First-principles data

With HSEsol, we obtain for the (001) surface plane of Sc₆Ru₅Sn intermetallic [Immm] (film thickness 6.8 Å) (remark: doubtful: it includes the strain energy of another functional's geometry) a γ_surf of 2.5 J/m2.
With HSE06 hybrid DFT, we obtain for the (110) surface plane of gallium tin antimonide GaSn₂Sb [I-42d] (film thickness 6.7 Å) (remark: doubtful: it includes the strain energy of another functional's geometry) a γ_surf of 0.6 J/m2.
With r2SCAN meta-GGA, we obtain for the KCdSbCl₆ (11-20) surface [P312] (film thickness 6.8 Å) a γ_surf of 0.1 J/m2.
With HSE06 hybrid DFT, we obtain for the (010) surface plane of CoPdNi₃ intermetallic [Cm] (film thickness 3.8 Å) (remark: doubtful: it includes the strain energy of another functional's geometry) a γ_surf of 1.6 J/m2.